DFT results

We ran detailed balance with unit sticking on rev-vdW-DF2 on Pt(111) with adsorbed C6H6 (remark: this method missed its lab check on binding energies) and found that its log10 of the desorption rate constant in s⁻¹ (200 °C) is -3.5, its log10 of the desorption rate constant in s⁻¹ (300 °C) is 0.2 and its log10 of the desorption rate constant in s⁻¹ (400 °C) is 2.8.
We ran detailed balance with unit sticking on r²SCAN+rVV10//rev-vdW-DF2 on CH2CCHCCH adsorbed on the (100) facet of NiAl with Al as the terminating layer (remark: the same calculation in rev-vdW-DF2 missed its lab check on binding energies) and found that its log10 of the desorption rate constant in s⁻¹ (200 °C) is -31.3, its log10 of the desorption rate constant in s⁻¹ (300 °C) is -22.3 and its log10 of the desorption rate constant in s⁻¹ (400 °C) is -16.0.